First-principles data

Formula, Symmetry, System, Functional, Remark, Calculated energy band gap [eV], expt.
HfZr3Ge2N2, No. 156, on the lattice of HfZr3Sn2N2, HISS, -, 0.00, -
Y2Mn2IrRuGe4, C222, -, DFT-HSE06, -, 0.00, -
Cd3Mg2S5, No. 119, -, DFT-HSE06, -, 2.90, -
Y2Se3 (yttrium(III) selenide), No. 164, -, HSE12, -, 2.03, -
ZrFe2Si2, No. 139, on the lattice of GdFe2Si2, DFT-PBEsol, -, 0.00, -
HfTi2Os3Al6, No. 44, -, HISS, -, 0.71, -
Cd2AuAg, No. 225, -, DFT (LDA), -, 0.00, -
TiWN2, No. 141, -, HSEsol, -, 0.00, -
InVO4 (indium vanadate), No. 63, -, DFT-r2SCAN, -, 3.60, -
germanium-I, -, -, TPSS, doubtful: the gap is so narrow that the bands may be crossed or inverted, 0.07, -
1T-hafnium disulfide, No. 164, -, LC-ωPBE, -, 6.54, band gap = 1.96 eV
Al5P2As2Sb, No. 44, -, DFT-HSE06, -, 1.61, -